First-principles data

## uncovered (110) face of tantalum, surface Ta atom (bonded to H and 10 Ta; level with the adsorbate-free surface's top heavy atom; one of 2 alike) beside the adsorbed product of the step N2H4 → NHNH2* + H* (N2H4 dissociates at a bond to H), surface coverage 0.81 nm⁻²
PBEsol ΔSCF on r2SCAN+rVV10 geometries results
remark: the product may have lower forms
Ta 4f7/2 core-level binding energy (CLBE, Fermi-level reference, aligned to one measured peak): 21.98 eV
XPS chemical shift of Ta 4f7/2 from the substrate component: 0.42 eV